First-principles data

Calculations on V$_2$In$_2$O$_7$ in Fd$\bar{3}$m with r2SCAN+U yield a shear modulus of 65.7 GPa, a Young's modulus of 179 GPa, a Poisson ratio of 0.36, a density of 6.18 g/cm³, a hydrostatic bulk modulus of 216 GPa and a universal anisotropy index of 1.3. Calculations on Sc$_8$C$_3$NS$_3$ in R$\bar{3}$m with r²SCAN yield an energy of formation of -1.53 eV/atom. With r2SCAN+rVV10, we obtain for the 121Sb Mössbauer spectrum of Sr4SbAsI2 in P2/m an isomer shift against InSb (Sb) of 1.55 mm/s, a quadrupole coupling (Sb) of -2.33 mm/s, a field gradient Vzz (Sb) of 5.31 ×10²¹ V/m² and a field gradient's asymmetry (Sb) of 0.58. With r²SCAN, we obtain for In$_2$IrY$_6$ in Amm2 a net moment of 0.25 μB/atom. Calculations on Zn$_3$Y$_7$ in Amm2 with r²SCAN yield a states at the Fermi level of 1.03 per eV per atom. With r²SCAN, we obtain for Ru$_2$CoNb in Amm2 a volume of 13.9 Å³/atom. With r2SCAN+rVV10, we obtain for NH$_4$SCN in P2$_1$/c an electron mass (along b) of 0.74 m_e, an electron mass (at 32° from [10−1]) of 1.5 m_e and an electron mass (at 24° from [101]) of 2.6 m_e. Calculations on GaRh$_2$Li in Fm$\bar{3}$m with r²SCAN yield an energy of formation of -0.55 eV/atom. Calculations on kasolite (PbUSiO$_6$·H$_2$O) with r2SCAN shifted to the HSE06 gap yield a refractive index at long wavelengths of 1.92, an electronic permittivity of 3.68, a refractive index at 589 nm of 1.96, a birefringence at long wavelengths of 0.098, a birefringence at 589 nm of 0.088 and a Abbe number of 27. In experiments on PbUSiO6·H2O (P21/c), the refractive index is 1.91 (kasolite, at 589 nm). Calculations on PdCd$_2$F$_8$ in C2/m with r²SCAN yield an energy of formation of -2.00 eV/atom. Calculations on Ca2NiPt4Si3 in P-4m2 with r²SCAN yield a states at the Fermi level of 0.68 per eV per atom. With r2SCAN+U+rVV10, we obtain for CuF$_2$·2H$_2$O in C2/m an electrons per atom (filled shells, F 2p) of 5.7 and a band centre from the valence band top (filled shells, F 2p) of -2.51 eV. Calculations on Cu2HgGeTe2Se2 in C2 with r2SCAN+rVV10 yield an elastic constant (C44) of 31.8 GPa, an elastic constant (C55) of 20.2 GPa, an elastic constant (C66) of 32.9 GPa, an elastic constant (C15) of -10.8 GPa, an elastic constant (C25) of 0.7 GPa and an elastic constant (C35) of 7.3 GPa. Calculations on Ti3Pd2Al3 in Pmmm with r²SCAN yield a net moment of 0.00 μB/atom. With r2SCAN+U, we obtain for Na2FeO4 in Cmcm a net moment of 0.00 μB/atom. With r²SCAN, we obtain for Zn$_3$Pt$_4$CaSr$_2$ in P$\bar{4}$m2 an interband ε2 (3 eV) of 10 and an interband ε2 (5 eV) of 5.3.